Calculated properties

* oxygen vacancy in low-density amorphous InGaZnO<sub>4</sub> (4.75 g/cm³), structure 1, 168 atoms per cell, E<sub>F</sub> = E<sub>C</sub>, μ = ½E(O<sub>2</sub>): DFT (r2SCAN) (remark: a learned potential made the glass; not checked against measurements) formation energy at the most stable site (charge +2) 2.58 eV, formation energy at the most stable site (charge 0) 2.53 eV